Formula, Space group, Case, Functional, Remark, Result
InSbCl6, "P312, No. 149", -, PBEsol+D3(BJ), -, theoretical largest energy gap near the Fermi level 2.637 eV; theoretical E_gap (HOMO-LUMO) 2.637 eV
CdGa2GeO6(001), "C2/c, No. 15", film 10.5 angstroms in thickness, LDA, doubtful: it includes the strain energy of another functional's geometry, specific surface energy 1.22 J m⁻²
WSn3S4Se4, "R3m, No. 160", "neutral S vacancy (V_S) (next to 3 Sn), 48-atom supercell, referenced to the pure elements", r²SCAN, -, E_f -0.12 eV
MnCoPtZn intermetallic, "F-43m, No. 216", "neutral Co vacancy (V_Co), periodic cell with 32 atoms", GGA-PBEsol, -, DOS near E_F (about ±0.4 eV) 0.706 states/eV per atom; near-E_F spin polarization 24.08 %; total spin magnetic moment of the cell 33.19 Bohr magnetons; maximum site-projected spin moment 3.310 Bohr magnetons
MgY2 intermetallic, "Cmcm, No. 63", "(001) slab, film 10.8 angstroms in thickness", HSE06, -, workfunction 3.43 eV
Sr2Ag4SbAs3, "C222, No. 21", "Ge replacing As (Ge_As) (8-fold site), sublattice concentration 1/9", r²SCAN, -, DOS near E_F (about ±0.4 eV) 0.256 states/eV per atom
Ta2NbV3N6, P-6, "neutral Ta vacancy (site 2 of 2), 36-atom cell, from the pure elements", GGA-PBEsol, -, E_f 5.06 eV
Ca2Cu intermetallic, "Pnma, No. 62", -, GGA-PBEsol, -, DOS near E_F (about ±0.4 eV) 0.780 states/eV per atom
In6NPSb4, Pmm2, -, r²SCAN, -, unit cell dimension a 4.365 angstrom; lattice constant b 13.24 angstrom; lattice constant c 6.117 angstrom
CsRbBr2F2, I4mm, "(110) surface, 11.8 Å film", LDA, -, ionization potential 5.87 eV
MgTiZn intermetallic, "P4/nmm, No. 129", -, GGA-PBEsol, without LO-TO splitting, ω_max(Γ) 270 cm-1
Nb5BGe3, "P6_3/mcm, No. 193", "Sb replacing Ge (Sb_Ge), doped with 16.7% antimony", r²SCAN, -, unit cell dimension a 7.810 angstrom; lattice constant c 5.373 angstrom; mean dopant–neighbour distance over the 13 closest atoms 2.969 angstrom; lattice volume change on a per-atom basis 2.456 %
magnesium copper silicide (MgCu6Si2), "P4/mmm, No. 123", -, rev-vdW-DF2, -, DOS near E_F (about ±0.4 eV) 0.280 states/eV per atom
Ti2N2O, P1, -, r²SCANh, -, theoretical largest energy gap near the Fermi level 2.095 eV; theoretical E_gap (HOMO-LUMO) 2.095 eV
Sc2AlInN4, Pm, -, GGA-PBEsol, -, G_Hill 49.70 GPa; E_Hill 134.4 GPa; highest Γ-point phonon frequency of the simulation cell 655.1 cm-1; energy relative to the composition-weighted average of ScInN2 and ScAlN2 in their Pmc21 forms 37.29 meV atom⁻¹; VRH Poisson's ratio 0.352; polycrystalline longitudinal elastic wave velocity v_l 6.995 km s⁻¹
Rb2CdFCl3(100), "Immm, No. 71", film 11.1 angstroms in thickness, HSE06, -, ionization potential 6.78 eV